Computed values

* V6AlSn in Pm-3, No. 200: r2SCAN meta-GGA maximum local moment m_max 1.32 μ_B, saturation magnetization 0.00 T, abs(P(E_F)) 0.00 %, lowest energy among non-FM spin configurations, referenced to FM -27 meV per magnetic atom
* Ti5Te4 in I4/m, No. 87: r2SCAN meta-GGA maximum local moment m_max 1.19 μ_B, saturation magnetization 0.00 T, abs(P(E_F)) 0.00 %, lowest energy among non-FM spin configurations, referenced to FM -52 meV per magnetic atom